Simulation summary

Cu4 Pd3 [R-3, No. 148], Ag_Cu (next to 8 Cu), on 1 of 16 sublattice sites by WC (remark: doubtful: it includes the strain energy of another functional's geometry) -> substitution energy 0.06 eV
Ir1 Ta1 [Pmma, No. 51], Sb_Ta (site 1 of 2), on 1 of 12 sublattice sites by PET-OMat-S (machine-learned potential) -> substitution energy 1.73 eV
Si3 Sn1 [Pm, No. 6], Sb_Sn (site 3 of 3), on 1 of 6 sublattice sites by PET-MAD-S 1.6 (machine-learned potential) -> substitution energy 0.01 eV
La2W2O9 [P-1], Y substituting for La (site 1 of 2), 1 in 4 by r²SCAN -> substitution energy 0.64 eV
Hf1 Pt3 Se6 Te2 [P3m1, No. 156], Bi_Se (site 2 of 6), on 1 of 18 sublattice sites by rVV10 -> substitution energy 0.47 eV
Cd1 Mg3 S6 Zn2 [R3m, No. 160], O_S (site 5 of 6), on 1 of 18 sublattice sites by r²SCAN -> substitution energy -0.92 eV
Ir3 Ni3 Zr2 [Pmmm, No. 47], Co_Ni (next to 6 Ir, 2 Ni and 4 Zr), on 1 of 12 sublattice sites by r²SCAN -> substitution energy 0.57 eV
Ta3NbMoS10 [Cm], Cl substituting for S (site 7 of 10), 1 in 30 by HSE06+D3(BJ) (remark: doubtful: the cell isn't fully relaxed) -> substitution energy -0.56 eV
F2 O6 P2 Ti1 [P-3, No. 147], Sb_P, on 1 of 6 sublattice sites by HSE06+D3(BJ) -> substitution energy 5.09 eV
chalcostibite CuSbS2 [Pnma], Ru substituting for Cu, 1 in 8 by PET-OMat-S (machine-learned potential) -> substitution energy 1.71 eV
Ag3 Al1 Ca2 Sn4 [C222, No. 21], Zn_Sn (site 3 of 3), on 1 of 12 sublattice sites by r²SCAN (remark: doubtful) -> substitution energy 0.38 eV
Al3 In1 P2 Sb2 [Cmm2, No. 35], Ge_Sb, on 1 of 8 sublattice sites by GGA-PBEsol -> substitution energy 0.64 eV